Simulation summary

When a cluster of 4 Mo atoms on α-cristobalite SiO2(101) with 4.9 surface Cl per nm² (lowest-energy 2D structure, lying flat) is calculated with r2SCAN+rVV10 (remark: the flat form may be barely stable, or a saddle), the shortest Mo-Mo distance in the cluster is 2.06 Å, the shortest adsorbate–Cl(surface) distance is 2.78 Å, the Bader charge transfer from the cluster to the support (positive when the cluster loses electrons) is 0.14 e, the net Hirshfeld spin moment of the cluster is 0.0 μB and the adhesion energy from a single-point free-cluster reference at the supported geometry (positive if bound) is 0.77 eV.